According to DFT-PBEsol, a Va_Pd× center (next to 4 Al and 8 Pd) in AlMoPd6 (P4/mmm) (32-atom supercell) has an average outward breathing displacement of the defect's nearest neighbours of -0.030 Å and a largest atomic shift in the host crystal of 0.047 Å.

According to DFT-r2SCAN, a Va_Ge× center in α-cristobalite GeO2 (24-atom supercell) has an average outward breathing displacement of the defect's nearest neighbours of -0.391 Å and a largest atomic shift in the host crystal of 0.748 Å.

At the DFT-r2SCAN level, a Va_Si× center in AlPt5Si (P4/mmm) (28-atom supercell) shows an average outward breathing displacement of the defect's nearest neighbours of -0.054 Å and a largest atomic shift in the host crystal of 0.056 Å.

According to DFT-r2SCAN, a Va_In× center (next to 3 Ga, 2 In and 7 Mg) in Ga2In3Mg4 (C2/m) (36-atom supercell) has an average outward breathing displacement of the defect's nearest neighbours of -0.083 Å and a largest atomic shift in the host crystal of 0.285 Å.

At the DFT-r2SCAN level, a neutral Ge vacancy (site 1 of 5) in Zr4AlGe7 (C2) (48-atom cell) shows an average outward breathing displacement of the defect's nearest neighbours of 0.016 Å and a largest atomic shift in the host crystal of 0.193 Å.

At the DFT-HSE06 level, a neutral S vacancy (next to 5 Sn and 1 Sr) in SrSnS2 (Pmn21) (32-atom cell) shows an average outward breathing displacement of the defect's nearest neighbours of -0.114 Å and a largest atomic shift in the host crystal of 0.332 Å.

According to DFT-r2SCAN, a Va_Ni× center in MgNi2O4 (Cmcm) (42-atom supercell) has an average outward breathing displacement of the defect's nearest neighbours of 0.150 Å and a largest atomic shift in the host crystal of 0.264 Å.

According to DFT-r2SCAN, a Va_Pd× center (site 2 of 5) in InPd14Zr (P4/mmm) (32-atom supercell) has an average outward breathing displacement of the defect's nearest neighbours of -0.020 Å and a largest atomic shift in the host crystal of 0.041 Å.

According to DFT-r2SCAN, a Ge_Si× center in Ge4Si (C2/m) (30-atom supercell) has an average outward breathing displacement of the defect's nearest neighbours of 0.040 Å and a largest atomic shift in the host crystal of 0.040 Å.

At the DFT-r2SCAN level, a Va_Ru× center in Ca2Ir3RuSi4 (P-4m2) (40-atom supercell) shows an average outward breathing displacement of the defect's nearest neighbours of -0.072 Å and a largest atomic shift in the host crystal of 0.115 Å.

At the DFT-r2SCAN level, a Va_N× center (site 6 of 6) in Al3Ga2N6Sc (P3m1) (36-atom supercell) shows an average outward breathing displacement of the defect's nearest neighbours of -0.061 Å and a largest atomic shift in the host crystal of 0.085 Å.

At the DFT-r2SCAN level, a Va_Ba× center (11-fold site) in Ba2SSe3Si (P21/m) (28-atom supercell) shows an average outward breathing displacement of the defect's nearest neighbours of 0.050 Å and a largest atomic shift in the host crystal of 0.380 Å.

According to DFT-r2SCAN, a neutral Cd vacancy in Cd2Zn2SSe3 (Amm2) (32-atom cell) has an average outward breathing displacement of the defect's nearest neighbours of -0.133 Å and a largest atomic shift in the host crystal of 0.216 Å.

At the DFT-r2SCAN level, a Va_Al× center (next to 8 Al and 4 Cu) in Al7Cu (P1) (32-atom supercell) shows an average outward breathing displacement of the defect's nearest neighbours of -0.044 Å and a largest atomic shift in the host crystal of 0.218 Å.

At the DFT-r2SCAN level, a Va_Ca× center (site 1 of 3) in Ca5MgS6 (C2/m) (36-atom supercell) shows an average outward breathing displacement of the defect's nearest neighbours of 0.104 Å and a largest atomic shift in the host crystal of 0.193 Å.

According to DFT-HSE06, a neutral Te vacancy (site 5 of 7) in Zn8STe7 (R3m) (48-atom cell) (remark: doubtful: the cells may differ in a second way, such as a distortion that only some of them made, so their differences needn't come from the stated change) has an average outward breathing displacement of the defect's nearest neighbours of -0.364 Å and a largest atomic shift in the host crystal of 0.855 Å.